DFT results

Compound & Symmetry & System & Theory & Remark & Defect formation energy [eV] \\
\hline
Bi$_{2}$K & Fd-3m & neutral potassium antisite on the bismuth site, 24-atom host supercell, Bi-rich regime & SCAN & doubtful: it includes the strain energy of another functional's geometry & 1.30 \\
Zr$_{2}$Hf$_{2}$CN$_{3}$ & R-3m & neutral nitrogen vacancy (next to 6 Zr), 32-atom supercell, elemental reference states & optB88-vdW & doubtful: it includes the strain energy of another functional's geometry & 3.73 \\
Sn$_{2}$GeSeTe$_{2}$ & P3m1 & neutral tin antisite on the selenium site, 24-atom supercell, elemental reference states & r2SCAN+rVV10 & doubtful: it includes the strain energy of another functional's geometry & 1.60 \\
GeSi$_{2}$N$_{4}$ & Pm & neutral germanium antisite on the silicon site (site 3 of 4), 28-atom supercell, elemental reference states & PBEsol & - & 2.33 \\
GeSb$_{2}$S$_{4}$ & - & neutral germanium vacancy in a sheet, 28-atom supercell, elemental reference states & MACE-MPA-0 (machine-learned potential) & doubtful: it includes the strain energy of another functional's geometry & 0.60 \\
Ba4Ti2PtO10 & Cmce & neutral Ti vacancy, 34-atom cell, from the pure elements & PBE & - & 12.28 \\
NbZr$_{3}$N$_{4}$ & I4/mmm & neutral zirconium vacancy (site 3 of 3), 32-atom supercell, elemental reference states & r2SCAN+rVV10 & doubtful: it includes the strain energy of another functional's geometry & 3.11 \\
CsICl$_{2}$ (caesium dichloroiodide) & R-3m & neutral chlorine vacancy, 32-atom supercell, elemental reference states & PBEsol & doubtful: it includes the strain energy of another functional's geometry & 2.01 \\
SnGe$_{2}$SeTe$_{2}$ & P3m1 & neutral tellurium antisite on the germanium site (next to 6 Te), 24-atom supercell, elemental reference states & rev-vdW-DF2 & - & 1.43 \\
ordered In$_{2}$S$_{2.5}$Se$_{0.5}$ & C2 & neutral sulfur antisite on the selenium site, 40-atom supercell, elemental reference states & r2SCAN+D3(BJ)-ATM & - & -0.32 \\
B1 hafnium mononitride & - & neutral nitrogen vacancy, 32-atom host supercell, N-rich regime & PBEsol & doubtful & 3.38 \\
α-rhombohedral elemental boron & - & neutral lattice vacancy (6-fold site), 48-atom supercell, elemental reference states & PBEsol & - & 4.32 \\
ordered Cs$_{0.5}$K$_{0.5}$Cl & P2$_{1}$/m & neutral cesium antisite on the potassium site, 32-atom supercell, elemental reference states & MACE-MPA-0 (machine-learned potential) & - & 0.27 \\
Sc$_{2}$LaS$_{4}$I & P4/mmm & neutral sulfur vacancy, 32-atom supercell, elemental reference states & r2SCAN+D3(BJ)-ATM & doubtful: it includes the strain energy of another functional's geometry & 3.61 \\
Hg & P6/mmm & neutral O interstitial, 27-atom cell, from the pure elements & MACE-MPA-0 (machine-learned potential) & - & 0.08 \\
Sc$_{3}$ThAs$_{4}$ & Pm-3m & neutral scandium vacancy, 32-atom supercell, elemental reference states & r2SCAN & - & 3.94 \\